Simulation summary

RuCp2 adsorbed on amorphous SiO2 with 4.1 Si-CH3 per nm², coverage 0.69 per nm², intact by rev-vdW-DF2//r2SCAN+rVV10 (remark: not checked against measurements; one small patch, and a learned potential made the glass) => adsorption energy, defined as E(adsorbate/surface) − E(surface) − E(free adsorbate) -0.46 eV